KNaZnTe2 [C2/m, no. 12] by DFT-PBE => V/N 33.4 Å3/atom
YBr [R-3m] by r²SCAN+D4 => V/N 30.9 Å3/atom
NaLiGeS3 [Cm, no. 8] by r²SCAN+rVV10 => V/N 22.8 Å3/atom
Ge3SbTe2 [R3m, no. 160] by r²SCAN+D4 => V/N 28.0 Å3/atom